Computed values

| Crystal | Space group | Case | Theory | Remark | Result |
|---|---|---|---|---|---|
| titanium mononitride | - | substitutional scandium impurity at the titanium site, 3.7% Sc | LDA (VWN) | - | density of states within about 0.4 eV of the Fermi level 0.406 states/eV per atom |
| Sr2TaN3 | C2/c | substitutional selenium impurity at the nitrogen site (site 1 of 4), 1 in 12 | GGA-PBEsol | - | net spin moment of the cell 0.938 μB; largest spin moment on one atom 0.169 μB |
| PdAu4In | C2/m | (100) surface, 13.0 Å film | r²SCAN | - | density of states within about 0.2 eV of the Fermi level 0.338 states/eV per atom |
| VNiGe | Pnma | - | r2SCAN+rVV10 | - | density of states within about 0.4 eV of the Fermi level 0.745 states/eV per atom |
| Mg2Au3Ag3 | Immm | (100) surface, 9.6 Å film | optB88-vdW | doubtful | density of states within about 0.2 eV of the Fermi level 0.324 states/eV per atom |
| NbPd2Al | P4/mmm | substitutional germanium impurity at the aluminum site, 1 in 8 | GGA-PBEsol | doubtful: the average over energy may be far from the value at the Fermi level itself, and can even change the other way | density of states within about 0.4 eV of the Fermi level 0.620 states/eV per atom |
| TaS2 | - | sheet | GGA-PBEsol | doubtful: the cell's symmetry or starting geometry may have kept it from a lower structure | work function 6.0 eV |
| Sc4N2Se3 (0 1 0) surface | C2/m | 3.7 Å film | r²SCAN | - | electron affinity 3.3 eV |
| In3AlAs2Sb2 | P3m1 | substitutional tellurium impurity at the antimony site (site 2 of 2), 1 in 8 | r²SCAN | doubtful | substitution energy 0.1 eV |
| CsCoF3 | P6_3/mmc | - | r²SCAN | - | magnetic moment 0.6 μB per atom |
| rhombohedral LaGaO3 | R-3c | Sb substituting for Ga, 1 in 6 | HSE | doubtful: two programs disagree under PBEsol | substitution energy 4.3 eV |
| RbLi2F3 | I4/mmm | (100) surface, 7.7 Å film | HSE | - | ionization energy 8.3 eV |
| Mg3VO4 | Pm-3m | - | LAK | - | largest spin moment on one atom 2.583 μB |
| Hf3Co7Ni2 | C2/m | substitutional ruthenium impurity at the nickel site, 1 in 6 | r²SCAN | - | density of states within about 0.4 eV of the Fermi level 0.904 states/eV per atom; spin polarisation near the Fermi level -48.40 % |
| GaAl4P4As (0 1 0) surface | Cm | 3.9 Å film | HSEsol | - | calculated band gap 2.8 eV |
| NaGeSbO5 | C2/c | N substituting for O (site 2 of 3), 1 in 20 | MACE-MPA-0 (machine-learned potential) | - | substitution energy 4.7 eV |
| CsNa2Bi | P-3m1 | neutral Na vacancy (6-fold site), 32-atom cell, from the pure elements | r²SCAN | - | formation energy 1.4 eV |
| chromium(III) oxychloride | Pmmn | two-dimensional crystal, 1 layer | HSE | - | electron affinity 4.4 eV |
| ZnS | P3m1 | Ru substituting for Zn (site 5 of 8), 1 in 24 | SCAN+rVV10 | - | net spin moment of the cell 2 μB; largest spin moment on one atom 1.396 μB |
| Sc4Ru2GaSn | R-3m | substitutional cadmium impurity at the gallium site, 1 in 4 | r2SCAN+SOC | - | substitution energy 0.9 eV |
| La6OsI10 | P-1 | neutral lanthanum vacancy (site 2 of 3), 34-atom cell, from the pure elements | r2SCAN+D3(BJ)-ATM | doubtful: it includes the strain energy of another functional's geometry | formation energy 2.5 eV |
| Cu3Zn | C2/m | - | SOGGA11 | - | density of states within about 0.4 eV of the Fermi level 0.276 states/eV per atom |
| Sc3Ru2Cu (1 1 0) surface | P4/mmm | 6.8 Å film | r²SCAN | - | surface energy 1.9 J/m² |
| ScIrO4 (0 1 0) surface | P2_1/c | 7.6 Å film | optB86b-vdW | doubtful: it includes the strain energy of another functional's geometry | surface energy 1.8 J/m² |